DFT results

[HSE06 hybrid DFT] V_O with 2 added F near the a-HfO2/a-InGa3Zn2O8 interface, 2.0 Å into the a-HfO2 from interface 1 (remark: one site in one model; shallow levels aren't counted; includes a wider rearrangement of the stack): thermodynamically stable charge state with EF at the valence band maximum of amorphous InGa3Zn2O8 = 2 e, stable charge q with the Fermi energy at the amorphous InGa3Zn2O8 conduction-band edge = 0.00 e
[TASK] defect complex of an oxygen vacancy and an added hydrogen atom near the a-Al2O3/a-InGa3Zn2O8 heterointerface, 5.2 Å into the a-Al2O3 from interface 1 (remark: one site in one model; shallow levels aren't counted; the passivant doesn't stay bonded at the defect): thermodynamically stable charge state with EF at the valence band maximum of amorphous InGa3Zn2O8 = 3 e, stable charge q with the Fermi energy at the amorphous InGa3Zn2O8 conduction-band edge = 1 e